Relaxed structures from a DFT study of an O vacancy near the interface of HfO2/SiO2 on Si(001) (model 2)

They can include metastable forms and reference structures, such as a clean host or a free molecule. Learned potentials proposed many of the starting structures, and made any amorphous part.

A periodic cell (H8Hf66O259Si244, charge +1, net moment 1 μB), relaxed in HSE06:
577
Lattice="10.8885 10.8885 0 -10.8885 10.8885 0 -0.2638 -0.329 39.0348" pbc="T T T"
O -2.939 7.981 0.211
O 7.949 7.97 0.224
O 2.718 8.084 0.281
O 2.74 18.975 0.288
O -8.229 13.465 0.365
O 2.69 13.474 0.433
Si 1.642 6.898 0.616
Si -1.866 9.159 0.594
Si 9.011 9.167 0.582
Si 1.651 17.811 0.649
Si -4.053 6.877 0.689
Si 6.823 6.878 0.694
Si -9.317 12.313 0.746
Si -3.554 12.478 0.694
Si 7.36 12.51 0.662
Si -1.918 3.436 0.75
Si -7.044 9.202 0.772
Si 3.831 9.191 0.761
Si -2 14.314 0.819
Si -7.145 14.594 0.815
Si 1.6 12.35 0.877
Si 3.777 14.617 0.857
Si -0.116 8.014 1.771
Si -0.125 18.917 1.776
Si -2.864 5.238 1.93
Si -5.445 13.394 1.889
Si 5.482 13.404 1.896
Si -0.119 2.528 1.978
Si -0.14 13.453 2.02
Si -2.904 16.138 1.975
Si 2.614 5.311 2.077
Si -5.523 8.029 2.099
Si 5.353 8.033 2.098
Si -8.231 10.731 2.063
Si -2.801 10.735 2.079
Si 2.68 10.711 2.099
Si 8.086 10.754 2.062
Si 2.623 16.218 2.101
Si -1.431 6.63 3.223
Si -1.437 17.527 3.231
Si 1.202 9.335 3.295
Si -6.812 12.085 3.339
Si 4.101 12.093 3.345
Si 6.7 14.809 3.35
Si 1.207 20.234 3.287
Si 1.203 3.942 3.354
Si 4.009 6.627 3.418
Si -4.198 9.42 3.427
Si 6.688 9.432 3.413
Si -1.386 12.035 3.42
Si 9.516 12.032 3.404
Si -4.231 14.8 3.36
Si 1.205 14.856 3.378
Si 4.024 17.527 3.433
Si -2.786 18.892 4.649
Si -0.13 5.307 4.696
Si -2.778 7.993 4.652
Si 2.594 8.007 4.683
Si -2.81 13.443 4.684
Si 8.099 13.44 4.68
Si -8.235 13.463 4.654
Si 2.66 13.466 4.653
Si 5.363 16.14 4.75
Si -0.136 16.213 4.712
Si 2.597 18.906 4.683
Si -5.549 10.749 4.782
Si -0.057 10.679 4.754
Si 5.348 10.75 4.789
Si -5.549 16.14 4.758
Si -0.056 21.567 4.751
Si -4.144 6.639 6.039
Si 1.256 6.643 6.049
Si -9.569 12.08 6.035
Si 1.322 12.081 6.033
Si -4.152 17.53 6.032
Si -1.462 3.924 6.054
Si -1.449 9.334 6.075
Si -6.934 9.363 6.07
Si 3.954 9.36 6.066
Si -4.159 12.108 6.081
Si 6.742 12.111 6.079
Si -6.918 14.798 6.091
Si -1.47 14.815 6.053
Si 3.984 14.802 6.083
Si 1.26 17.544 6.054
Si -1.449 20.226 6.073
Si -0.064 2.553 7.378
Si -2.812 5.284 7.418
Si 2.613 5.292 7.421
Si -5.539 7.988 7.388
Si -0.084 7.986 7.43
Si 5.347 7.988 7.388
Si -8.259 10.73 7.438
Si -2.813 10.72 7.415
Si 2.631 10.728 7.435
Si 8.08 10.722 7.418
Si -0.066 13.443 7.372
Si -5.518 13.459 7.437
Si 5.376 13.459 7.434
Si -2.818 16.176 7.416
Si 2.62 16.183 7.414
Si -0.085 18.88 7.433
Si 6.71 9.342 8.75
Si -1.434 12.093 8.744
Si 9.456 12.094 8.748
Si 1.266 3.918 8.763
Si -1.451 6.63 8.775
Si 3.988 6.646 8.778
Si -4.179 9.341 8.751
Si 1.266 9.357 8.784
Si -6.874 12.081 8.764
Si 4.017 12.08 8.759
Si -4.162 14.831 8.796
Si 1.269 14.808 8.755
Si 6.729 14.83 8.798
Si -1.453 17.519 8.772
Si 3.99 17.535 8.778
Si 1.265 20.249 8.788
Si -0.108 5.262 10.124
Si -2.815 7.989 10.123
Si -5.527 10.704 10.103
Si -0.133 10.696 10.114
Si 5.361 10.704 10.101
Si -8.228 13.457 10.094
Si -2.751 13.481 10.128
Si 2.66 13.457 10.088
Si 8.138 13.481 10.131
Si -5.538 16.182 10.147
Si -0.107 16.15 10.119
Si 5.352 16.183 10.146
Si -2.816 18.878 10.122
Si -0.132 21.586 10.118
Si 2.637 8.014 10.157
Si 2.637 18.903 10.157
Si -9.624 12.082 11.371
Si -4.126 12.068 11.389
Si 1.265 12.08 11.366
Si 6.762 12.068 11.389
Si -4.16 6.645 11.503
Si 1.229 6.63 11.464
Si -1.492 9.345 11.513
Si -6.869 9.381 11.513
Si 4.019 9.381 11.512
Si -6.875 14.794 11.491
Si 4.013 14.793 11.488
Si -4.16 17.533 11.502
Si 1.229 17.518 11.461
Si -1.492 20.233 11.514
Si -1.417 3.947 11.569
Si -1.415 14.835 11.565
Si 0.023 2.522 12.816
Si 2.602 5.279 12.793
Si -8.304 10.781 12.765
Si -2.856 10.751 12.842
Si 2.583 10.78 12.763
Si 8.032 10.751 12.841
Si -5.442 13.391 12.764
Si 0.024 13.409 12.812
Si 5.446 13.391 12.762
Si 2.602 16.166 12.79
Si -2.841 5.303 12.928
Si -5.467 8.04 12.873
Si -0.147 7.951 12.861
Si 5.421 8.039 12.872
Si -2.84 16.191 12.926
Si -0.146 18.839 12.86
Si -1.396 1.187 14.114
Si 4.005 6.63 14.094
Si 1.261 9.367 14.092
Si -6.917 12.144 14.085
Si -1.395 12.076 14.113
Si 3.971 12.144 14.083
Si 4.005 17.518 14.091
Si 1.26 20.255 14.091
Si 1.38 3.85 14.232
Si -4.156 14.708 14.235
Si 1.38 14.738 14.228
Si 6.73 14.708 14.235
Si -4.223 9.486 14.317
Si 6.665 9.485 14.314
Si -1.541 6.696 14.354
Si -1.54 17.582 14.353
Si -5.926 15.788 15.312
Si 4.961 15.789 15.309
Si -0.347 4.934 15.374
Si -8.078 8.177 15.361
Si 2.81 8.177 15.364
Si -0.237 10.544 15.435
Si -7.493 14.006 15.42
Si 3.395 14.006 15.416
Si -0.345 15.821 15.374
Si -0.238 21.431 15.435
Si -2.506 2.668 15.536
Si -6.011 10.546 15.535
Si 4.878 10.545 15.53
Si -2.505 13.556 15.537
Si -2.602 8.468 15.688
Si 8.285 8.466 15.684
O -1.462 3.866 15.9
O -7.014 9.302 15.893
O 3.874 9.303 15.894
O -1.461 14.754 15.902
O -1.355 9.475 16.006
O -1.357 20.362 16.004
O 2.094 7.474 16.644
H -10.478 11.177 16.616
H 0.412 11.18 16.615
O 2.095 18.361 16.64
H 5.267 5.251 16.727
O 0.439 5.354 16.716
H 5.264 16.14 16.726
O 0.443 16.239 16.715
O -2.836 12.787 16.936
O 8.052 12.788 16.935
O -5.83 11.291 16.983
O 5.064 11.292 16.977
O -7.092 13.6 16.99
O 3.801 13.6 16.985
O -3.315 8.325 17.177
O 7.57 8.323 17.172
Si 1.189 6.487 17.52
Si 1.19 17.376 17.517
Si -6.236 12.573 17.899
Si 4.655 12.572 17.894
O 0.026 7.371 18.203
O 0.025 18.261 18.196
Si -3.277 12.349 18.432
Si 7.613 12.348 18.43
O 2.126 5.64 18.541
O -3.305 10.712 18.505
O 7.585 10.71 18.5
O 2.127 16.534 18.542
Si -3.304 9.102 18.604
Si 7.583 9.101 18.599
O 6.089 12.948 18.594
O -4.8 12.951 18.594
O -6.984 7.431 19.085
O 3.915 7.412 19.082
O -7.291 12.376 19.145
O 3.596 12.37 19.133
O -1.999 8.596 19.434
O 4.143 9.944 19.392
O -6.73 9.957 19.407
O -2.003 19.478 19.429
O -2.234 2.03 19.538
O -4.558 8.542 19.5
O 6.328 8.543 19.495
O -2.237 12.922 19.541
Si -0.538 7.905 19.6
Si -0.539 18.793 19.594
Si 3.075 6.179 19.712
Si 3.073 17.079 19.712
Si -6.128 8.545 19.878
Si 4.758 8.538 19.869
Si -7.249 11.218 20.237
Si 3.635 11.21 20.223
O 4.166 5.145 20.262
O 0.576 8.779 20.306
O 4.174 16.052 20.256
O 0.572 19.668 20.301
O -0.914 17.482 20.544
O -0.406 3.798 20.566
O -0.913 6.598 20.553
O -0.404 14.683 20.573
Si -1.229 2.394 20.79
O -4.104 5.805 20.755
Si -1.23 13.281 20.793
O -4.115 16.682 20.751
O 2.031 6.575 20.917
O 2.23 10.769 20.948
O 2.027 17.466 20.919
O -0.146 1.151 20.982
O -8.657 10.771 20.956
O -0.152 12.032 20.977
Si -5.469 15.989 21.278
Si 5.425 16.002 21.274
O -6.625 8.37 21.431
O 4.259 8.371 21.424
O -6.3 11.569 21.482
O 4.59 11.559 21.463
Hf -2.622 6.713 21.673
Hf 1.966 8.517 21.722
O -3.889 10.484 21.743
O 7.002 10.478 21.716
O -5.306 14.446 21.679
O 5.592 14.456 21.662
Hf -2.629 17.599 21.657
Hf 1.955 19.408 21.724
Hf 0.254 5.242 21.808
Hf 0.248 16.14 21.809
Si -9.871 11.439 21.917
Si 1.016 11.434 21.908
O -2.091 2.444 22.171
O -1.779 8.654 22.249
O -2.09 13.326 22.177
O -1.78 19.532 22.234
Si -5.195 11.112 22.521
Si 5.703 11.112 22.498
O -4.059 7.957 22.627
O 6.83 7.958 22.619
Si -3.189 9.356 22.682
Si 7.704 9.357 22.663
O -10.213 10.027 22.692
O 0.684 10.026 22.694
O -1.684 5.448 22.78
O 5.091 5.749 22.791
O -5.796 5.752 22.79
O -1.698 16.339 22.772
O -9.231 12.48 22.924
O 1.654 12.483 22.909
O 0.585 7.371 22.986
O 0.574 18.263 22.985
O 0.012 3.734 23.072
O 2.05 5.029 23.131
O 0.002 14.639 23.082
O 2.039 15.928 23.138
O 6.083 12.383 23.443
O -7.962 8.198 23.526
O 2.935 8.194 23.526
O -4.816 12.379 23.473
Hf -5.96 7.723 23.609
Hf 4.935 7.718 23.607
Hf -5.48 14.427 23.614
Hf 5.424 14.429 23.597
O -5.495 9.98 23.674
O 5.41 9.986 23.661
Hf -1.758 3.335 23.903
Hf -1.766 14.224 23.907
Hf -0.504 8.863 24.023
Hf -0.524 19.762 24.025
Hf 1.634 3.197 24.123
O -2.778 10.027 24.096
O 8.134 10.045 24.063
Hf 1.633 14.085 24.107
O -3.67 3.989 24.264
O -7.194 13.684 24.318
O 3.696 13.701 24.285
O -3.682 14.87 24.275
Hf 1.976 6.565 24.464
Hf 1.966 17.465 24.47
O -1.912 7.719 24.974
O -1.93 18.619 24.986
O -0.112 2.424 25.212
O 3.843 6.537 25.157
Hf -4.195 11.271 25.226
Hf 6.697 11.271 25.2
O 8.281 12.749 25.243
O -0.117 13.309 25.202
O 3.833 17.447 25.168
O -4.719 7.497 25.266
O 6.165 7.498 25.268
O -2.61 12.748 25.259
O 0.67 5.237 25.362
O 0.077 10.257 25.419
O 0.665 16.144 25.387
O 0.069 21.159 25.41
O 0.675 7.839 25.629
O 0.661 18.742 25.624
O 5.24 15.241 25.833
O -1.772 4.481 25.913
O -5.654 15.218 25.86
O -1.768 15.372 25.907
O 2.064 3.339 26.143
Hf -0.902 6.334 26.117
O 5.853 12.828 26.129
O 2.06 14.226 26.123
Hf -0.915 17.241 26.134
O -5.036 12.813 26.181
Hf -1.08 0.843 26.275
Hf -1.071 11.726 26.275
Hf -3.697 3.581 26.38
Hf -3.367 8.554 26.422
Hf 7.493 8.56 26.439
O -5.152 10.002 26.431
O 5.723 10.009 26.411
Hf -6.963 13.573 26.43
Hf 3.937 13.598 26.39
Hf -3.694 14.464 26.389
O -2.661 10.488 26.542
O 8.213 10.489 26.524
Hf 5.201 6.25 26.72
Hf -5.684 6.267 26.722
Hf 0.246 3.703 27.022
Hf 0.241 14.613 27.002
Hf 1.195 9.428 27.127
Hf -9.692 9.45 27.118
O -7.569 11.776 27.182
O 3.37 11.805 27.177
O 3.075 8.735 27.26
O -7.812 8.769 27.283
O -4.029 5.209 27.515
O -1.895 7.562 27.47
O -4.011 16.108 27.506
O -1.916 18.475 27.481
O -1.151 2.327 27.675
O -1.139 13.221 27.668
O -4.594 7.749 27.822
O 6.257 7.747 27.831
O 0.044 0.043 27.878
O -0.145 5.562 27.863
O 0.053 10.933 27.885
O -0.187 16.449 27.881
Hf -6.367 10.101 28.118
Hf 4.502 10.095 28.092
O 3.831 6.081 28.181
O 3.843 17.034 28.208
O -3.607 13.688 28.311
O 7.259 13.669 28.293
O -7.038 14.255 28.339
O 3.884 14.298 28.283
O 1.119 2.669 28.514
O 0.775 8.068 28.525
O 1.132 13.576 28.498
O 0.762 18.967 28.493
O -4.411 10.084 29.089
O 6.432 10.073 29.057
O 2.384 10.305 29.119
Hf 2.858 12.646 29.127
Hf 2.757 7.533 29.169
O -8.489 10.292 29.215
Hf -8.061 12.581 29.152
Hf 2.741 18.537 29.212
Hf -0.962 7.11 29.285
O -6.212 11.748 29.33
Hf -0.978 18.065 29.292
Hf -0.416 1.368 29.442
O 4.633 11.709 29.391
Hf -0.396 12.3 29.421
Hf -3.705 4.473 29.514
Hf 6.61 12.147 29.545
Hf -3.727 15.392 29.511
O -6.443 8.581 29.615
O 4.395 8.572 29.612
O -2.243 11.595 29.637
O 8.597 11.594 29.626
Hf -4.248 12.156 29.55
O -1.997 5.426 29.738
O -2.065 16.418 29.764
Hf -4.479 8.109 29.86
Hf 6.361 8.102 29.875
Hf 4.144 15.622 29.929
Hf 4.105 4.619 30.001
O -4.953 6.004 29.963
O 5.873 5.987 29.961
O -2.351 8.397 30.08
O -2.403 19.308 30.097
O 5.676 14.065 30.234
O -5.199 14.043 30.26
O 2.667 5.901 30.445
O -9.488 12.138 30.523
O 2.694 16.874 30.465
O 1.428 12.151 30.562
O 2.982 14.107 30.694
O 2.913 3.134 30.829
O -0.409 21.311 30.807
O -0.368 10.42 30.875
O -0.437 13.863 30.886
O -0.438 2.845 31.03
O -0.168 6.458 31.002
O 1.955 8.169 31.008
Hf 1.607 10.105 30.98
O -0.196 17.415 31.011
O 1.884 19.135 31.022
Hf -9.263 10.21 31.193
Hf -2.386 10.287 31.265
Hf 8.499 10.284 31.257
O -3.058 3.813 31.377
O -3.044 14.722 31.359
O -3.832 11.98 31.492
O 7.011 11.992 31.487
Hf -1.201 4.718 31.569
Hf -1.224 15.673 31.551
O -4.12 9.165 31.68
O 6.698 9.22 31.664
Hf 1.383 13.806 31.825
Hf 1.347 2.704 32.022
O -7.518 10.43 32.066
O -5.939 15.572 32.13
O 4.925 15.595 32.112
Hf 1.561 6.509 32.215
Hf 1.558 17.485 32.213
Hf -4.712 13.743 32.324
Hf 6.112 13.726 32.297
O 2.829 10.559 32.429
O 0.771 15.575 32.432
O 0.796 4.577 32.451
O 5.371 7.383 32.536
O -5.498 7.38 32.602
O 4.653 12.435 32.838
O -9.767 11.619 32.931
O -6.115 12.464 32.923
Si -6.158 5.969 33.139
Si 4.749 5.972 33.123
Si -4.71 8.698 33.131
Si 6.076 8.745 33.095
O -2.056 10.348 33.24
O 8.831 10.293 33.233
O -1.88 5.382 33.278
O 3.186 6.205 33.316
Si -6.684 11.018 33.303
O -1.873 16.173 33.331
O 3.166 17.114 33.326
Si 4.015 11.085 33.402
O 1.32 12.805 33.491
O 0.587 7.549 33.578
O 0.58 18.515 33.587
O 5.058 9.864 33.663
O -5.609 9.882 33.758
O -3.478 8.405 34.152
O 7.268 8.483 34.165
O -4.292 14.23 34.184
O 6.521 14.172 34.168
O 1.577 2.616 34.392
Si -9.217 11.811 34.443
O -5.319 5.712 34.483
O 5.615 5.767 34.459
Si -2.342 9.513 34.598
Si 8.493 9.5 34.603
O -7.726 11.248 34.566
Si 1.624 11.771 34.67
Si -1.655 5.149 34.845
O 3.197 11.434 34.816
Si -1.662 15.979 34.895
O -0.695 3.83 35.004
Si 0.04 7.63 35.077
Si 0.029 18.486 35.085
Si -4.51 4.506 35.192
O -0.939 8.925 35.19
O -0.742 14.629 35.167
Si -4.502 15.444 35.202
O -1.053 19.691 35.219
Si 0.794 3.566 35.541
O -0.887 6.382 35.521
O -0.801 17.17 35.525
O -3.029 4.953 35.656
O -10.124 11.275 35.653
O -3.035 15.893 35.722
O 1.625 4.899 35.788
O 7.893 10.372 35.845
O -3.002 10.326 35.855
O 1.037 12.762 35.979
O 1.617 15.596 35.985
O 1.326 7.535 36.098
Si 0.513 14.473 36.134
O 1.345 18.339 36.069
O 5.498 15.119 36.518
O -5.428 15.162 36.49
Si 1.921 6.17 36.766
Si 1.937 17.013 36.803
O 0.717 2.655 36.869
O 3.55 17.021 36.944
Si 0.231 1.114 37.013
O 3.535 6.179 36.965
O -1.348 11.89 36.999
O -1.366 1.053 37.102
Si -2.541 10.814 37.318
Si 8.343 10.849 37.319
Si 0.081 12.419 37.401
Si 4.679 5.183 37.566
O 0.093 14.033 37.645
Si 4.703 16.044 37.569
O 7.124 11.558 38.142
O 1.133 5.906 38.171
O -1.873 9.635 38.218
O 8.978 9.627 38.198
O -3.726 11.557 38.154
O 1.138 16.815 38.206
O -10.032 11.343 38.338
H -1.807 3.493 38.4
O -5.125 6.047 38.399
O 5.76 6.048 38.401
O 0.822 11.467 38.424
H -2.059 14.377 38.443
O 3.954 4.1 38.492
O 3.957 14.982 38.506
H -6.679 9.47 38.6
H 4.185 9.472 38.59
